First-principles data

compound	symmetry	system	theory	remark	d_min(C–Te), q = 0 [Å]
Bi₃SbTe₆	R3̄m, no. 166	C in an interstitial position (Cᵢ), ordered alloy	r2SCAN+rVV10	this charge state isn't settled	2.08